Zr2MoCu (Fm-3m), V substituting for Mo, 1 in 8
functional: r²SCAN
remark: doubtful
substitution energy: 0.16 eV

Au3Cu intermetallic (Pm-3m), Sb dopant on an Au site (Sb_Au), 1 of 24 replaced
functional: r²SCAN
substitution energy: 0.73 eV

GaGeO3 (P-31m), Si dopant on a Ga site (Si_Ga), 1 of 6 replaced
functional: r²SCAN
substitution energy: 0.05 eV

Ti3Ag intermetallic (P4/nmm), Cd dopant on an Ag site (Cd_Ag), 1 of 8 replaced
functional: r²SCAN+SOC
remark: doubtful: it includes the strain energy of another functional's geometry
substitution energy: -0.20 eV

lithium radium silver arsenide LiRaAgAs2 (I-4m2), S dopant on an As site (S_As), 1 of 10 replaced
functional: r²SCAN+SOC
remark: doubtful: it includes the strain energy of another functional's geometry
substitution energy: -1.19 eV

ordered Cd0.5Hg0.5Se0.5Te0.5 (P3m1), Cl dopant on a Se site (Cl_Se) (site 1 of 3), 1 of 9 replaced
functional: MACE-MPA-0 (machine-learned potential)
substitution energy: -0.43 eV

Al6GaP6Sb (Cm), In dopant on an Al site (In_Al) (site 4 of 6), 1 of 18 replaced
functional: PBEsol
substitution energy: 0.71 eV

L10 IrV (P4/mmm), Ge dopant on an Ir site (Ge_Ir), 1 of 16 replaced
functional: r²SCAN+SOC
substitution energy: 0.30 eV

S2Se2TaW, As dopant on a Se site (As_Se) (next to 1 Ta and 2 W) in a sheet, 1 of 12 replaced
functional: r²SCAN
substitution energy: 1.65 eV

Ti2In intermetallic (I4/mmm), Zr dopant on a Ti site (Zr_Ti), 1 of 18 replaced
functional: LDA
remark: doubtful: it includes the strain energy of another functional's geometry
substitution energy: 0.19 eV

Ag3CuAl2 (P3m1), Si substituting for Al (site 2 of 2), 1 in 8
functional: LDA
remark: doubtful: it includes the strain energy of another functional's geometry
substitution energy: 0.66 eV

calcium copper arsenide CaCu2As2 (Cmme), Co dopant on a Cu site (Co_Cu) (5-fold site), 1 of 12 replaced
functional: PBEsol
substitution energy: -0.42 eV

CrRh3 intermetallic (Pm-3m), Fe dopant on a Rh site (Fe_Rh), 1 of 24 replaced
functional: r²SCAN
remark: doubtful: two programs disagree under PBEsol
substitution energy: 0.52 eV

Bi2O2Te (I4/mmm), S substituting for Te, 1 in 5
functional: PET-OMAD-S (machine-learned potential)
substitution energy: -0.14 eV

ordered Cd0.5Zn0.5Se0.75Te0.25 (R3m), Cu dopant on a Cd site (Cu_Cd) (site 1 of 2), 1 of 8 replaced
functional: r²SCAN+D3(BJ)
remark: doubtful: it includes the strain energy of another functional's geometry
substitution energy: 1.60 eV

yttrium scandium aluminum nitride YSc2AlN4 (Cmmm), Se dopant on a N site (Se_N) (next to 1 Al, 4 Sc and 1 Y), 1 of 16 replaced
functional: r²SCAN+SOC
substitution energy: 2.88 eV